Calculations on the reaction O-Fe(C5H5)* + H2S → O-Fe(SH)* + CpH (co-reactant's ligand exchange; following O-H* + FeCp2 → O-Fe(C5H5)* + CpH; the grafted Fe is bonded to one O and one OH of the surface) on alpha-cristobalite SiO$_2$ (101) surface, single silanol coverage 4.9 /nm² (in-plane supercell area 1.63 nm²) with r²SCAN+rVV10 (remark: not checked against measurements) yield an adsorption energy before reaction (negative if bound) of -0.55 eV, an E(separated products) − E(separated reactants) of 0.18 eV, a reaction energy ΔE, separated reactants → separated products, at the most favorable site found of 0.06 eV, a reaction energy excluding product desorption (separated reactants to adsorbed products) of -0.93 eV and an energy of desorption of the gaseous product of 1.10 eV.
Calculations on the C–C complex (C$_\text{O}$–C$_\text{O}$) in α-Al$_2$O$_3$ (charge 0, spin 1, about C1 symmetry, nucleus: Al with 5 O at 1.86 to 2.01 Å and 1 C at 1.98 Å, 1.98 Å from the atom with the most spin, mean of 2 alike) with DFT-HSE06 (remark: the isotropic part lacks core polarization) yield a smallest-magnitude principal value of the ²⁷Al hyperfine tensor of 69.4 MHz, a ²⁷Al principal hyperfine constant A$_{ii}$ (middle in magnitude) of 69.7 MHz and an aluminum-27 A-tensor principal value with the largest magnitude of 87.4 MHz.
Calculations on the Mg–vacancy complex (Mg$_\text{Al}$–V$_\text{Al}$) in wurtzite AlN [P6$_3$mc] (total magnetic moment 2 μB for q = +2 and 1 μB for q = +1, metastable configuration at q = +1) with DFT-r2SCAN (remark: the same atoms are lower as another defect; one charge is never the lowest (negative U); such values missed their lab check) yield a reorganisation energy λ for q = +2, starting at the q = +1 equilibrium geometry of 0.63 eV, a Huang–Rhys factor S for relaxation in charge state +2 from the geometry of charge state +1 of 9.3, an effective vibrational energy ħΩ of the charge +2 state along the +2/+1 configuration coordinate of 57 meV, a reorganisation energy λ for q = +1, starting at the q = +2 equilibrium geometry of 0.65 eV, a Huang–Rhys factor S for relaxation in charge state +1 from the geometry of charge state +2 of 9.6 and an effective vibrational energy ħΩ of the charge +1 state along the +2/+1 configuration coordinate of 57 meV.
Calculations on a Ti atom (bonded to 1 O at 1.97 Å and 5 N at 2.10 to 2.15 Å; 2.0 Å from the defect's centre; in the electrode's outer plane) at an O vacancy (2.0 Å into the amorphous ZrO2 from the electrode's outer plane) in a stack of amorphous ZrO2 between TiN(001) electrodes with 5.2 more O per nm² with PBEsol ΔSCF on r²SCAN geometries (remark: atoms' shifts narrowly missed their lab check; one small model of the interface; includes a wider rearrangement of the stack; atoms move off their sites; the defect has rebonded away from its first site) yield a Ti 2p3/2 XPS peak position in binding energy (E$_F$ = 0, calibrated to one measured peak) of 456.16 eV, a Ti 2p BE shift vs. the mean BE inside the defect-free electrode of 0.63 eV, a Ti 2p ΔBE (initial-state part, ref. mean BE inside the electrode without the defect) of 0.66 eV and a final-state contribution to the Ti 2p core-level shift relative to the mean line inside the electrode without the defect of -0.03 eV.
With DFT-r2SCAN, we obtain for an O atom (neighbours Ga at 1.87 Å (which has 4 O), In at 2.09 Å (4 O), In at 2.14 Å (5 O); 2.57 Å from the defect) at an O vacancy with one H 3.3 Å away (charge 0; as H on metal; the missing O was bonded to 2 In, 1 Ga and 1 Zn; the metals nearest to the vacant site are In at 1.9 Å, In at 2.0 Å, In at 2.6 Å, In at 2.8 Å and Ga at 3.4 Å) in amorphous In-Ga-Zn oxide (In:Ga:Zn = 2:3:1) (remark: not checked against measurements; a learned potential made the glass; this form is never the stable one in HSE06) an A$_{iso}$(¹⁷O) of -63.1 MHz, a principal ¹⁷O hyperfine coupling constant of smallest magnitude of -48.9 MHz, a ¹⁷O hyperfine principal value (intermediate in magnitude) of -49.1 MHz and a principal ¹⁷O hyperfine coupling constant of largest magnitude of -91.4 MHz.
With DFT-r2SCAN, we obtain for a Zn atom (bonded to 4 O and 1 H; to 4 O without the defect; 2.24 Å from the defect) at interstitial H (charge -1; as H on metal; nearest metals Zn at 1.7 Å, In at 1.9 Å, Zn at 2.2 Å, In at 2.5 Å and Zn at 2.9 Å) in amorphous indium zinc oxide with an atomic In:Zn ratio of 1:3 (remark: not checked against measurements; a learned potential made the glass; usually not the lowest form at this charge; without the cell's charged background, about 0.2 eV higher per unit of positive charge; with the core hole its sign may differ) an initial-state ΔBE(Zn 1s) vs. the Zn mean in the defect-free film of -0.41 eV and a Zn 1s binding energy shift without final-state effects, relative to the same atom in the absence of the defect of -0.10 eV.
Calculations on the etch step (*Ge)2(*SiH)Ge• + HCl(g) → (*Ge)2(*SiH)GeCl + H(g) (the dangling bond taking Cl from HCl) on hydrogen-passivated Si$_{0.5}$Ge$_{0.5}$(100)-2×1 surface with a single H bonded to every dimer atom (A$_{cell}$ = 1.22 nm²) with transition-state theory on r²SCAN+rVV10 (remark: this method missed its lab check on barriers; one random arrangement of the alloy; semilocal DFT tends to lower or remove radicals' barriers) yield a log₁₀ of the barrier-crossing rate (s⁻¹ per free site) from the gas phase at 25 °C and 1 Torr of -7.6, a log₁₀ of the barrier-crossing rate (s⁻¹ per free site) from the gas phase at 250 °C and 1 Torr of -2.4, a log₁₀ of the barrier-crossing rate (s⁻¹ per free site) from the gas phase at 600 °C and 1 Torr of 0.5, a log₁₀[k(25 °C)/s⁻¹] for reaction from the adsorbed complex of -1.9 and a log₁₀[k(250 °C)/s⁻¹] for reaction from the adsorbed complex of 4.7.
Calculations on V_O with added H near the a-SiO$_2$/a-InGaZnO$_4$ interface (5.6 angstroms inside the SiO$_2$ (amorphous) from interface 2) with DFT-HSE06 (remark: one site in one model; not checked against measurements) yield a H binding energy at fixed charge state q = +1 (free-atom reference, positive = bound) of 3.95 eV, a H binding energy at fixed charge state q = 0 (free-atom reference, positive = bound) of 0.84 eV and a dissociation energy for release of a free H atom, E$_F$ = E$_{CBM}$ of a-InGaZnO$_4$ of 1.97 eV.
With HSE06-D3(BJ)//r²SCAN+rVV10 with a CCSD(T) cluster correction, we obtain for the etch step (*Si)3SiCl + H(g) → (*Si)2SiHCl + *Si• (H• breaking the Si-Si back bond) on Si(111) with one Cl bonded to every outermost Si atom (1.15 nm² slab cell) (remark: not checked against measurements) an adsorption energy before reaction (negative if bound) of -0.01 eV and a reaction energy ΔE$_r$ from the isolated reactants to the product of -0.46 eV.
Calculations on the Hf–O complex (Hf$_\text{La}$–O$_\text{i}$) in hexagonal La$_2$O$_3$ [P-3m1] (charge -1, atom: Hf with 5 O at 1.95 to 2.20 Å, part of the defect) with PBEsol ΔSCF on r²SCAN geometries (remark: such values missed their lab check, which had only other elements; the frozen core may make Hf's shifts 10 to 20% too large) yield a Hf 4f core-level binding energy shift relative to substitutional Hf on the La site in charge state +1 of -0.68 eV.
Calculations on the reaction Co(iPr-amd)2* → Co(iPr-amd)* + iPr-amd* on Co/Si-terminated CoSi(100) precovered with 5.1 Cl per nm² (1.56 nm² cell, iPr-amd: N,N'-diisopropylacetamidinate) with harmonic transition-state theory on rev-vdW-DF2 (remark: this method missed its lab check on clean surfaces' barriers; the surface itself rearranges; the layer rearranges into a higher form than its reference, and a lower one may exist; a lower path may have been missed; no saddle was found on the path; may be too fast, as any rise to the separated fragments isn't counted) yield a base-10 logarithm of the reaction probability per incident gas molecule at 300 °C, if not blocked by the layer of -10.7.
With r²SCAN + T-matrix and Boltzmann transport, we obtain for a Zn interstitial defect (Zn$_\text{i}$) in 4H-SiC [P6$_3$mc] (4H structure with 1e20 cm⁻³ charge-neutral defects, mean over crystal directions) (remark: this method missed its lab check) a lattice thermal conductivity κ$_L$ at 300 K with the defect modeled as a massless force-constant perturbation of 258 W m⁻¹ K⁻¹.